Calculated properties

formula	case	method	remark	electric quadrupole interaction constant C_Q(⁶⁷Zn) [MHz]
non-crystalline InGaZnO4 formed by cooling at 3 kelvin per picosecond	Zn atom (bonded to 4 O at 1.95 to 2.05 Å), no defects, quench #7	HSE06 on r2SCAN geometries	such values missed their lab check; a learned potential made the glass; the sign means little, as η is near 1	-19.4